First-principles data

Crystal; Symmetry; Case; Functional; Remark; Result
Ag4Cu3AuSb4; I-42m; -; GGA-PBEsol; -; formation energy from the elements 0.03 eV per atom
Zr2GeN; P6_3/mmc; -; GGA-PBEsol; without LO-TO splitting; highest optical phonon frequency at Γ 537 cm^-1
Cu3Rh; Immm; -; SG4; -; calculated VBM–CBM gap 0.00 eV
Sb2S2Se; R-3m; -; HSE06+D3; -; mean atomic volume 25.4 A^3/atom
Fe2CoNiPd4P4; I-42m; -; PET-OMat-S (machine-learned potential); -; "Voigt–Reuss–Hill shear modulus 56.73 GPa; Hill-averaged Young's modulus 154.0 GPa; highest Γ-point phonon frequency of the simulation cell 449.4 cm^-1; enthalpy of mixing ΔH_mix from the P-4m2 end members FeCoPd2P2 and FeNiPd2P2 -6.209 meV atom⁻¹; polycrystalline Poisson's ratio ν (Hill average) 0.357; isotropic aggregate VP 5.502 km/s"
Fe2GaV; Fm-3m; -2.25% equibiaxial strain in (001), other strain components zero; MN15-L; doubtful: the gap is so narrow that the bands may be crossed or inverted; calculated min. direct gap 0.438 eV
Zr5Ru3; P4/mmm; -; HSE06; -; electronic density of states near the Fermi level (within about 0.2 eV) 0.528 states/eV per atom
Mg2Cd3S4Se; Imm2; +0.75% biaxial strain in the (001) plane; r²SCAN; -; mean atomic volume 25.0 A^3/atom
Cs2Na2HgSb2; R-3m; on the lattice of Cs2Na2HgAs2; r²SCAN; -; lowest optical-branch frequency at the BZ center (negative for an imaginary mode) 26.35 cm^-1
Zn2SiO4 (zinc orthosilicate); I-42m; -; SevenNet-0+D3(BJ) (machine-learned potential); -; lowest optical-branch frequency at the BZ center (negative for an imaginary mode) 136.9 cm^-1
Al2CTe; I-42d; -; PET-OMat-S (machine-learned potential); -; "Voigt–Reuss–Hill shear modulus 53.46 GPa; Hill-averaged Young's modulus 133.3 GPa; elastic stiffness constant C11 144.4 GPa; elastic stiffness constant C12 48.38 GPa; elastic stiffness constant C13 69.92 GPa; elastic stiffness constant C33 124.8 GPa"
MnAl2; P4/mmm; on the lattice of MnGa2; r²SCAN; -; "electronic density of states near the Fermi level (within about 0.2 eV) 0.424 states/eV per atom; mean Fermi velocity ⟨vF⟩ 5.237 10⁵ m/s; spin polarization around the Fermi energy -21.92 %; largest atomic spin magnetic moment 2.260 Bohr magnetons"
PdNiGe; P4/nmm; (110) biaxial strain, ε = +0.75%; HSE06; -; mean atomic volume 13.5 A^3/atom
Mg2LiNi; P4/mmm; -; PBEsol+DMFT; -; calculated VBM–CBM gap 0.00 eV
WTa2S5Te; P3m1; -; LDA; -; formation energy from the elements -0.96 eV per atom
TiFeB2; Amm2; -; WC; -; "electronic density of states near the Fermi level (within about 0.2 eV) 0.480 states/eV per atom; mean Fermi velocity ⟨vF⟩ 2.628 10⁵ m/s; spin polarization around the Fermi energy 20.94 %; largest atomic spin magnetic moment 1.637 Bohr magnetons"